## Cs2PaOCl5 [I4mm]
r²SCAN+rVV10 results
shortest Pa–O distance: 1.84 angstrom
shortest Pa–Cl distance: 2.63 angstrom
shortest Cs–Cl distance: 3.65 angstrom

## La2MnPd3Sn4 [P-4m2]
r2SCAN results
shortest Pd–Sn distance: 2.64 angstrom
shortest Mn–Sn distance: 2.72 angstrom
shortest La–Sn distance: 3.44 angstrom

## Sc2MnCu3 [P63/mmc]
r2SCAN results
nearest-neighbour spacing d(Cu–Cu): 2.50 angstrom
shortest Mn–Cu distance: 2.54 angstrom
shortest Sc–Cu distance: 2.92 angstrom

## tetragonal Sr₂Pt₄GeSb₃ [P-4m2]
r2SCAN results
shortest Pt–Ge distance: 2.62 angstrom
shortest Pt–Sb distance: 2.62 angstrom
shortest Sr–Ge distance: 3.49 angstrom

## CsRb(SeH)2 [I4/m]
r²SCAN+rVV10 results
shortest H–Se distance: 1.49 angstrom
shortest Rb–Se distance: 3.64 angstrom
shortest Cs–Se distance: 3.68 angstrom

## Cu6Au5Sb [Immm]
r2SCAN results
shortest Cu–Au distance: 2.65 angstrom
shortest Cu–Sb distance: 2.75 angstrom

## CsCl3 [R-3m]
r²SCAN+rVV10 results
nearest-neighbour spacing d(Cl–Cl): 2.30 angstrom
shortest Cs–Cl distance: 3.41 angstrom

## hexagonal Pd₃Cu₃Ag [P6₃/m]
r2SCAN results
shortest Pd–Cu distance: 2.58 angstrom
shortest Cu–Ag distance: 2.69 angstrom

## EuHfS3 [Pnma]
r2SCAN results
shortest Hf–S distance: 2.52 angstrom
shortest Eu–S distance: 2.89 angstrom

## monoclinic Sc₄Nb₂N₃S₃ [C2/c]
r2SCAN results
shortest Sc–N distance: 2.20 angstrom
shortest Nb–N distance: 2.23 angstrom
shortest Nb–S distance: 2.59 angstrom

## tetragonal CaScIr [P4/nmm]
r2SCAN results
shortest Sc–Ir distance: 2.68 angstrom
shortest Ca–Ir distance: 3.12 angstrom

## orthorhombic MoCr₂C [Cmcm]
r2SCAN results
shortest Cr–C distance: 2.07 angstrom
shortest Mo–C distance: 2.29 angstrom

## monoclinic Li₂CuPtO₄ [P2/m]
r2SCAN results
shortest Cu–O distance: 1.97 angstrom
shortest Pt–O distance: 2.03 angstrom
shortest Li–O distance: 2.08 angstrom

## orthorhombic CaIrZnIn [Cmc2₁]
r2SCAN results
shortest Ir–Zn distance: 2.63 angstrom
shortest Ir–In distance: 2.71 angstrom
shortest Ca–Ir distance: 2.94 angstrom

## orthorhombic CsRb₂IrBr₆ [Pmmn]
r²SCAN+rVV10 results
shortest Ir–Br distance: 2.49 angstrom
shortest Rb–Br distance: 3.37 angstrom
shortest Cs–Br distance: 3.43 angstrom

## rhombohedral KPaS₂ [R-3m]
r²SCAN+rVV10 results
shortest Pa–S distance: 2.80 angstrom
shortest K–S distance: 3.14 angstrom

## monoclinic C₁₅H₁₀O₆Zn [P2/c]
r²SCAN+rVV10 results
shortest H–O distance: 0.99 angstrom
shortest H–C distance: 1.08 angstrom
shortest C–O distance: 1.23 angstrom
nearest-neighbour spacing d(C–C): 1.38 angstrom
shortest Zn–O distance: 1.96 angstrom

## tetragonal Ba₄AuIn₂ [I4/mmm]
r2SCAN results
shortest Ba–Au distance: 3.53 angstrom
shortest Ba–In distance: 3.61 angstrom

## Ca2PtAuN [P4/mmm]
r2SCAN results
shortest Pt–N distance: 1.93 angstrom
shortest Ca–N distance: 2.50 angstrom
shortest Ca–Au distance: 3.15 angstrom

## cubic RhCuAgZn [F-43m]
r2SCAN results
shortest Cu–Ag distance: 2.61 angstrom
shortest Rh–Zn distance: 2.61 angstrom

## Sc2IrZn16 [R3m]
r2SCAN results
nearest-neighbour spacing d(Zn–Zn): 2.49 angstrom
shortest Ir–Zn distance: 2.62 angstrom
shortest Sc–Ir distance: 2.79 angstrom
shortest Sc–Zn distance: 3.00 angstrom

## Sc2S3 [R-3]
r2SCAN results
shortest Sc–S distance: 2.54 angstrom

## tetragonal Co₅Ga₄Ge [P4/mmm]
r2SCAN results
shortest Co–Ga distance: 2.47 angstrom
shortest Co–Ge distance: 2.47 angstrom

## Sc2ZrPt2 [P4/mbm]
r2SCAN results
shortest Sc–Pt distance: 2.77 angstrom
shortest Zr–Pt distance: 2.82 angstrom